Within PBEsol on r²SCAN+rVV10 geometries, a free-standing (101) film of 6 cation layers cut from tetragonal (P42/nmc) ZrO2 (indexed on a 3.6 × 3.6 × 5.2 Å cell, bare, doped with 1 Al for Zr and 1 F for O per 45 Å² cell, dopants in the second cation layer) (remark: not checked against measurements) is found to have a dopant solution energy per Al atom, referenced to α-Al2O3 and HF consumed and monoclinic ZrO2 and H2O released of 0.001 eV per Al and a ΔE_vac(doped) − ΔE_vac(undoped) with ΔE_vac taken as dopant-side face minus far face of -0.04 eV.

Within r²SCAN+rVV10, an isolated slab of 6 cation layers cut parallel to the (100) plane of β-Ga2O3 (space group C2/m) (indexed on a 12.2 × 3.0 × 5.8 Å cell, 2×1 cell, bare, doped with 1 Al for Ga per 35 Å² cell, dopants in the middle layers) (remark: not checked against measurements) is found to have a solution energy (taking up corundum and giving off β-Ga2O3) of 0.106 eV per Al and a magnitude of the dopant-induced change in the vacuum potential step across the slab of 0.12 eV.